First-principles data

With r2SCAN+rVV10, we obtain for the band of the Hf-N stretch of N bonded to two C and Hf (mixed with the skeletal bend at N bonded to two C and Hf; rock of CH3 bonded to N; 2 modes per cell) at the reacting site after the step Ge-O-H* + Hf(NMe2)4 → Ge-O-Hf(NMe2)3* + HNMe2 (earlier: GeCl4 binds at O-H and loses Cl as HCl, then H2O replaces the grafted group's Cl with OH, releasing HCl (three times)) on α-cristobalite SiO₂(101) surface with 4.9 single silanol groups per nm² (simulation cell of 1.6 nm²) (remark: such values missed their lab check in r2SCAN+rVV10; the product may have lower forms) an ω_harm (intensity-weighted mean) of 525 cm-1 and a harmonic freq. (deuterated, H → D) of 461 cm-1. Calculations on F on O's site next to Si on Hf's site in HfO2 (Pca21) (charge +1, at a 3-fold site of O, C1 symmetry, local vibrational mode: the 3rd highest of 3, mostly of atoms other than the defect's Si and F) with HSE06 at r2SCAN's lattice (remark: its lab check passed, but had no case like this) yield an ω_harm of 857 cm-1. Calculations on Si incorporated on the Ga sublattice adjacent to Cd incorporated on the Ga sublattice in zinc-blende GaP (F4̄3m) (Cs-symmetric defect, net charge 0) with r2SCAN meta-GGA yield a Si–P separation averaged over 4 neighbours of the defect's silicon atom (64-site supercell, single-k-point sampling) of 2.277 angstrom and a net integrated spin magnetization of 0 μB.